Simulation summary

[r2SCAN shifted to the HSE06 gap] LiAuGa2S4 (I-4, No. 82): refractive index at 589 nm (across c) = 2.62, refractive index at 589 nm (along c) = 2.56
[r2SCAN shifted to the HSE06 gap] Li2BiS3 (P-1, No. 2): refractive index at 589 nm (at 36° from b) = 2.70, refractive index at 589 nm (at 19° from c) = 3.00, refractive index at 589 nm (at 35° from a) = 3.15
[r2SCAN+rVV10 shifted to the HSE06 gap] C12H14N2O6P2Zn (P-1): refractive index at 589 nm (at 38° from c) = 1.58, refractive index at 589 nm (at 9° from b) = 1.83, refractive index at 589 nm (at 41° from a) = 1.98
[r2SCAN+rVV10 shifted to the HSE06 gap] C10H8F3LiN4O (P-1, No. 2): refractive index at 589 nm (at 29° from c) = 1.49, refractive index at 589 nm (at 39° from b) = 1.78, refractive index at 589 nm (at 45° from a) = 1.82
[r2SCAN+rVV10 shifted to the HSE06 gap] Rb2Gd2TeS3 (P3m1, No. 156): refractive index at 589 nm (across c) = 2.64, refractive index at 589 nm (along c) = 2.37
[r2SCAN+rVV10 shifted to the HSE06 gap] RbSbS2 (P-1, No. 2): refractive index at 589 nm (at 12° from a) = 2.38, refractive index at 589 nm (at 16° from b) = 2.41, refractive index at 589 nm (at 13° from c) = 2.98
[r2SCAN shifted to the HSE06 gap] Rb2SrV4O12 (P4/nbm, No. 125): refractive index at 589 nm (across c) = 1.85, refractive index at 589 nm (along c) = 1.95
[r2SCAN+rVV10 shifted to the HSE06 gap] Cs2Np2SnSe6 (C2/m, No. 12): refractive index at 589 nm (perpendicular to the ab plane) = 2.40, refractive index at 589 nm (along b) = 2.63, refractive index at 589 nm (along a) = 2.63